DFT results

At the r2SCAN+D3(BJ) level, LuSe5 (space group Cmcm) (+1.5% equibiaxial strain in (010)) shows a first-shell Se bond distance (max.) of 3.014 Å and an ε⊥ (normal to the (010) plane) of -1.034 %.
According to r2SCAN+D3(BJ), TaSe2 (space group Fmm2) has a first-shell Se bond distance (max.) of 2.593 Å.